Crystal; Symmetry; Case; observed; Method; Remark; Result
Ca-La-Pt compound Ca3LaPt8; Cm; Y substitutional on Ca (YCa) (next to 4 Ca and 12 Pt), 1 in 9; -; HSE06; -; density of states N(E) averaged over approximately EF ± 0.4 eV 0.503 states/eV per atom
cadmium mercury telluride (Cd4Hg3Te7); Imm2; neutral vacant Cd site (VCd) (site 3 of 4), 28-atom cell; -; PBEsol; -; calculated HOMO-LUMO gap 0.000 eV
calcium difluoride; Fm-3m; -; formation enthalpy = -1219.6 kJ/mol (fluorite, 298.15 K); PBEsol; -; formation energy per atom -4.0 eV per atom
Zr-Ga-Bi compound Zr6GaBi2; P-62m; (10-10) surface plane, 13.3 Å film; -; PET-OMat-S (machine-learned potential); -; surface formation energy 1.2 J/m2
Al2B3N5; Imm2; Ga substitutional on B (GaB) (site 2 of 2), 16.7% Ga; -; r2SCAN; -; "calculated maximum bandgap in the neighbourhood of the Fermi energy 3.620 eV; calculated HOMO-LUMO gap 3.620 eV"
KZnAsO4; C2; -; -; MACE-MPA-0 (machine-learned potential); -; volume 18 Å3/atom
Zr4SeS3; I4mm; -; -; HSE06; doubtful: it includes the strain energy of another functional's geometry; formation energy per atom -1.5 eV per atom
calcium bismuth sulfide (Ca2BiS); R-3m; O substitutional on S (OS), 1 in 7; -; r2SCAN; -; "cell length a 4.046 Å; lattice parameter c 22.91 Å; mean distance between the dopant and its 6 nearest neighbours 2.559 Å; relative variation of the volume per atom -2.867 %"